## HfO2 (amorphous, 6.7 surface F per nm²), surface F atom (bonded to Hf; 1.8 Å below the adsorbate-free surface's top heavy atom) beside intact adsorbed ZnEt2, θ = 0.84 nm⁻²
r2SCAN+rVV10 results
remark: one small patch, and a learned potential made the glass; the surface is metastable, as it has a lower form; a bond of the surface opens
r(F-Hf): 1.98 Å